crystal; space group; system; functional; result
In2GaAlS6; R3; Mo substituting for In (site 1 of 2), 1 in 6; PBEsol; "cell length a 6.292 Å; lattice constant c 16.99 Å; mean dopant–neighbour distance over the 6 closest atoms 2.472 Å; relative change in volume per atom -1.279 %"
monoclinic O3RbTa; C2/m, no. 12; point defect N_O (site 2 of 4), dopant: N, 8.33%; PBEsol; "cell length a 9.655 Å; unit-cell parameter b 8.535 Å; lattice constant c 8.141 Å; mean dopant–neighbour distance over the 2 closest atoms 2.019 Å; relative change in volume per atom 0.966 %"